- gas-phase reaction GeI3 → GeI2 + I: ωB97M(2)//PBE0-D3(BJ) bond strength as the dissociation enthalpy at T = 298 K 99.6 kJ/mol
- gas-phase reaction Nb(SiMe3)Cl4 → NbCl4 + SiMe3: PBE0-D3(BJ) (remark: not checked against measurements) bond strength as the dissociation enthalpy at T = 298 K 150.5 kJ/mol, ΔrS(298 K, 1 bar) 177 J/(mol K)
- gas-phase reaction Ir(dmamp)3 → Ir(dmamp)2 + dmamp, dmamp: 1-dimethylamino-2-methyl-2-propoxo: PBE0-D3(BJ) (remark: not checked against measurements; the functionals disagree widely) bond strength as the dissociation enthalpy at T = 298 K 182.6 kJ/mol, ΔrS(298 K, 1 bar) 264 J/(mol K)
- gas-phase reaction Hf(OMe)4(NMe3) → Hf(OMe)4 + NMe3: CCSD(T)//PBE0-D3(BJ) (remark: not checked against measurements) bond strength as the dissociation enthalpy at T = 298 K 78.9 kJ/mol
- gas-phase reaction WOCl4(NHMe2) → WOCl4 + HNMe2: r²SCAN-D4//PBE0-D3(BJ) (remark: this method missed its lab check) bond strength as the dissociation enthalpy at T = 298 K 93.8 kJ/mol
- gas-phase reaction CoCl2 → CoCl + Cl: PBE0-D3(BJ) bond strength as the dissociation enthalpy at T = 298 K 417.9 kJ/mol, ΔrS(298 K, 1 bar) 122 J/(mol K)
- gas-phase reaction HfCl(NMe2)3 → Hf(NMe2)3 + Cl: r²SCAN-D4//PBE0-D3(BJ) (remark: not checked against measurements) bond strength as the dissociation enthalpy at T = 298 K 541.9 kJ/mol
- the gas-phase reaction TiCp2(NEt2)2 → TiCp2(NEt2) + NEt2: ωB97M-V//PBE0-D3(BJ) (remark: not checked against measurements) bond strength as the dissociation enthalpy at T = 298 K 146.5 kJ/mol, Δ_rG (298 K, 1 bar) 80 kJ/mol, Δ_rG (500 K, 1 bar) 35 kJ/mol, Δ_rG (700 K, 1 bar) -8 kJ/mol
- gas-phase reaction AlCl2(OSiMe3) → AlCl2 + OSiMe3: PBE0-D3(BJ) (remark: not checked against measurements) bond strength as the dissociation enthalpy at T = 298 K 526.6 kJ/mol, ΔrS(298 K, 1 bar) 177 J/(mol K)
- gas-phase reaction Se(CF3)2 → Se(CF3) + CF3: PBE0-D3(BJ) bond strength as the dissociation enthalpy at T = 298 K 251.8 kJ/mol, ΔrS(298 K, 1 bar) 183 J/(mol K)
- the gas-phase reaction BH2(NMe2) → BH2 + NMe2: ωB97M-V//PBE0-D3(BJ) (remark: not checked against measurements) bond strength as the dissociation enthalpy at T = 298 K 559.2 kJ/mol, Δ_rG (298 K, 1 bar) 504 kJ/mol, Δ_rG (500 K, 1 bar) 467 kJ/mol, Δ_rG (700 K, 1 bar) 431 kJ/mol
- gas-phase reaction SnH3(OtBu) → SnH3 + OtBu: CCSD(T)//PBE0-D3(BJ) (remark: not checked against measurements) bond strength as the dissociation enthalpy at T = 298 K 334.7 kJ/mol
- gas-phase reaction MgCp(vinyl) → MgCp + vinyl: ωB97M-V//PBE0-D3(BJ) (remark: not checked against measurements) bond strength as the dissociation enthalpy at T = 298 K 313.2 kJ/mol, Δ_rG (298 K, 1 bar) 270 kJ/mol, Δ_rG (500 K, 1 bar) 239 kJ/mol, Δ_rG (700 K, 1 bar) 208 kJ/mol
- gas-phase reaction Ge(NHMe)4 → Ge(NHMe)3 + NHMe: PBE0-D3(BJ) (remark: not checked against measurements) bond strength as the dissociation enthalpy at T = 298 K 315.5 kJ/mol, ΔrS(298 K, 1 bar) 190 J/(mol K)
- gas-phase reaction ZnHF → ZnH + F: PBE0-D3(BJ) bond strength as the dissociation enthalpy at T = 298 K 518.4 kJ/mol, ΔrS(298 K, 1 bar) 130 J/(mol K)
- gas-phase reaction Zr(NH2)4 → Zr(NH2)3 + NH2: ωB97M(2)//PBE0-D3(BJ) (remark: not checked against measurements) bond strength as the dissociation enthalpy at T = 298 K 414.9 kJ/mol
- gas-phase reaction B(NMe2)2(OH) → B(NMe2)(OH) + NMe2: ωB97M-V//PBE0-D3(BJ) (remark: not checked against measurements) bond strength as the dissociation enthalpy at T = 298 K 463.3 kJ/mol, Δ_rG (298 K, 1 bar) 405 kJ/mol, Δ_rG (500 K, 1 bar) 365 kJ/mol, Δ_rG (700 K, 1 bar) 326 kJ/mol
- gas-phase reaction ZrF3 → ZrF2 + F: PBE0-D3(BJ) (remark: not checked against measurements; a ground state's spin is unsure) bond strength as the dissociation enthalpy at T = 298 K 657.8 kJ/mol, ΔrS(298 K, 1 bar) 136 J/(mol K)
- gas-phase reaction GeF4(OH2) → GeF4 + H2O: ωB97M-V//PBE0-D3(BJ) (remark: not checked against measurements) bond strength as the dissociation enthalpy at T = 298 K 31.0 kJ/mol, Δ_rG (298 K, 1 bar) -4 kJ/mol, Δ_rG (500 K, 1 bar) -28 kJ/mol, Δ_rG (700 K, 1 bar) -51 kJ/mol
- gas-phase reaction BMe2(StBu) → BMe2 + StBu: ωB97M-V//PBE0-D3(BJ) (remark: not checked against measurements) bond strength as the dissociation enthalpy at T = 298 K 442.6 kJ/mol, Δ_rG (298 K, 1 bar) 387 kJ/mol, Δ_rG (500 K, 1 bar) 347 kJ/mol, Δ_rG (700 K, 1 bar) 308 kJ/mol
- gas-phase reaction Lu(NH2)3 → Lu(NH2)2 + NH2: ωB97M(2)//PBE0-D3(BJ) (remark: not checked against measurements) bond strength as the dissociation enthalpy at T = 298 K 395.1 kJ/mol
- gas-phase reaction PtCl2(tmeda) → PtCl(tmeda) + Cl, tmeda: tetramethylethylenediamine: PBE0-D3(BJ) (remark: not checked against measurements) bond strength as the dissociation enthalpy at T = 298 K 391.0 kJ/mol, ΔrS(298 K, 1 bar) 160 J/(mol K)
- the gas-phase reaction SnH3(SH) → SnH3 + SH: r²SCAN-D4//PBE0-D3(BJ) (remark: not checked against measurements) bond strength as the dissociation enthalpy at T = 298 K 295.8 kJ/mol
- gas-phase reaction MoEtCl5 → MoCl5 + Et: CCSD(T)//PBE0-D3(BJ) bond strength as the dissociation enthalpy at T = 298 K 67.9 kJ/mol